Within LDA, CaZnAsCl (R-3m) is found to have a formation energy of -1.49 eV/atom.